Computed values

compound; case; theory; remark; lg(k′/s⁻¹) at 200 °C and 100 Pa coreactant partial pressure, pseudo-first-order; lg(k′/s⁻¹) at 300 °C and 100 Pa coreactant partial pressure, pseudo-first-order; lg(k′/s⁻¹) at 400 °C and 100 Pa coreactant partial pressure, pseudo-first-order
gas-phase reaction Co(MeCp)2 + H2 → Co(MeCp)H + MeCpH; -; transition-state theory on r2SCAN-D4//PBE0-D3(BJ); "not checked against measurements; the saddle lies below the separated products; a ground state's spin is unsure; the products need a change of spin; oxidative addition wasn't searched"; -10.8; -7.6; -5.9
gas-phase reaction SiH3(NMe2) + H2O → SiH3(OH) + HNMe2; -; transition-state theory on ωB97M-V//PBE0-D3(BJ); "not checked against measurements; the barrier from the reactants' complex may be much higher"; -5.2; -3.9; -3.0
gas-phase reaction MoCp(allyl)(CO)2 + NH3 → Mo(allyl)(NH2)(CO)2 + CpH; -; transition-state theory on ωB97M-V//PBE0-D3(BJ); "not checked against measurements; the barrier from the reactants' complex may be much higher"; -22.2; -17.9; -14.8
gas-phase reaction B(OEt)3 + H2O → B(OH)(OEt)2 + EtOH; -; transition-state theory on ωB97M(2)//PBE0-D3(BJ); "not checked against measurements; the barrier from the reactants' complex may be much higher"; -8.5; -6.6; -5.3
the gas-phase reaction Ni(dmap)2 + H2O → Ni(OH)(dmap) + Hdmap; dmap: 1-dimethylamino-2-propoxo; transition-state theory on PBE0-D3(BJ); "not checked against measurements; the saddle lies below the separated products; a ground state's spin is unsure; the products need a change of spin; the barrier from the reactants' complex may be much higher"; -0.3; 0.2; 0.6
the gas-phase reaction SiH3Cl + NH3 → SiH2Cl(NH2) + H2; -; transition-state theory on CCSD(T)//PBE0-D3(BJ); "not checked against measurements; the barrier from the reactants' complex may be much higher"; -13.6; -10.7; -8.6
gas-phase reaction ZrH4 + NH3 → ZrH3(NH2) + H2; -; transition-state theory on r2SCAN-D4//PBE0-D3(BJ); "not checked against measurements; the reactants first form a complex; the barrier from the reactants' complex may be much higher; at the collision or kT/h limit"; 7.0; 7.0; 6.9
gas-phase reaction Mo(EtCp)2H2 + NH3 → Mo(EtCp)H2(NH2) + EtCpH; -; transition-state theory on PBE0-D3(BJ); "not checked against measurements; the saddle lies below the separated products; the barrier from the reactants' complex may be much higher"; -18.9; -15.2; -12.6
gas-phase reaction GaMe3 + H2S → GaMe2(SH) + CH4; -; transition-state theory on PBE0-D3(BJ); "not checked against measurements; the barrier from the reactants' complex may be much higher"; -1.1; -0.4; 0.2
the gas-phase reaction InEt2(hmds) + HF → InEtF(hmds) + C2H6; hmds: bis(trimethylsilyl)amido; transition-state theory on PBE0-D3(BJ); "not checked against measurements; the barrier from the reactants' complex may be much higher"; 1.0; 1.3; 1.4
gas-phase reaction Rh(acnac)3 + H2 → RhH(acnac)2 + Hacnac; acnac: 4-methylamino-3-penten-2-onato; transition-state theory on r2SCAN-D4//PBE0-D3(BJ); "not checked against measurements; oxidative addition wasn't searched"; -14.9; -11.5; -9.0
gas-phase reaction SiH2(NHtBu)2 + HF → SiH2F(NHtBu) + tBuNH2; -; transition-state theory on CCSD(T)//PBE0-D3(BJ); "not checked against measurements; the barrier from the reactants' complex may be much higher"; 0.8; 1.1; 1.2
gas-phase reaction Se(NEt2)2 + NH3 → Se(NH2)(NEt2) + HNEt2; -; transition-state theory on ωB97M-V; "not checked against measurements; the barrier from the reactants' complex may be much higher"; -13.7; -11.0; -9.0
gas-phase reaction Nb(OiPr)5 + H2O → Nb(OH)(OiPr)4 + iPrOH; -; transition-state theory on ωB97M(2)//PBE0-D3(BJ); "not checked against measurements; the saddle lies below the separated products; the reactants first form a complex; the barrier from the reactants' complex may be much higher"; 3.0; 2.7; 2.6
gas-phase reaction WCp2H2 + HF → WCp2HF + H2; -; transition-state theory on r2SCAN-D4//PBE0-D3(BJ); "not checked against measurements; the barrier from the reactants' complex may be much higher"; -13.2; -10.3; -8.2
gas-phase reaction SiH3Cl + H2O → SiH3(OH) + HCl; -; transition-state theory on PBE0-D3(BJ); "not checked against measurements; the barrier from the reactants' complex may be much higher"; -5.7; -4.2; -3.1
gas-phase reaction PtCp2 + H2O → PtCp(OH) + CpH; -; transition-state theory on PBE0-D3(BJ); "not checked against measurements; the saddle lies below the separated products; the barrier from the reactants' complex may be much higher"; -4.4; -2.2; -1.4
gas-phase reaction Sc(OEt)3 + NH3 → Sc(NH2)(OEt)2 + EtOH; -; transition-state theory on r2SCAN-D4//PBE0-D3(BJ); "not checked against measurements; the saddle lies below the separated products; the reactants first form a complex; the barrier from the reactants' complex may be much higher"; -1.5; 0.0; 1.1
the gas-phase reaction SbF3 + H2O → SbF2(OH) + HF; -; transition-state theory on ωB97M(2)//PBE0-D3(BJ); "not checked against measurements; the barrier from the reactants' complex may be much higher"; -1.0; -0.4; 0.1
gas-phase reaction Ta(OtBu)5 + NH3 → Ta(NH2)(OtBu)4 + tBuOH; -; transition-state theory on PBE0-D3(BJ); "not checked against measurements; the saddle lies below the separated products; the barrier from the reactants' complex may be much higher"; -0.1; 0.2; 0.4
gas-phase reaction BMe3 + NH3 → BMe2(NH2) + CH4; -; transition-state theory on ωB97M-V//PBE0-D3(BJ); "not checked against measurements; the barrier from the reactants' complex may be much higher"; -9.1; -7.1; -5.7
gas-phase reaction SbH3 + H2O → SbH2(OH) + H2; -; transition-state theory on ωB97M(2)//PBE0-D3(BJ); "not checked against measurements; the barrier from the reactants' complex may be much higher"; -16.4; -12.9; -10.4
the gas-phase reaction Rh(allyl)(C2H4)2 + H2 → RhH(C2H4)2 + propene; -; transition-state theory on PBE0-D3(BJ); "not checked against measurements; the saddle lies below the separated products; oxidative addition wasn't searched"; -1.2; -0.4; 0.2
gas-phase reaction RuCp(allyl)(CO) + H2 → RuCpH(CO) + propene; -; transition-state theory on PBE0-D3(BJ); "not checked against measurements; oxidative addition wasn't searched"; -14.4; -11.1; -8.8